Simulation summary

ZrNb2MoN4 (P-3m1), (11-20) biaxial strain, ε = +1% / PET-OMAD-S (machine-learned potential) / cell volume per atom: 10.9 Å³ per atom